Calculated properties

When an I atom (in H2ISi; bonded to Si) of reacted SiH2I2 (split into H2ISi (on O) and I (on La)) on La2O3(0001) (hexagonal, hydroxylated, 10.0 OH/nm²) (coverage 0.83 per nm²) is calculated with r²SCAN on r²SCAN+rVV10 geometries (remark: one of several forms of this termination; the surface is metastable, as it has a lower form; other products may be lower; a little less sure, as it converged slowly), the final-state Bader charge of I, including the core-hole charge is 0.10 e and the gain in QTAIM electron population of the adsorbate due to the core hole (exaggerates the charge transfer) is 0.16.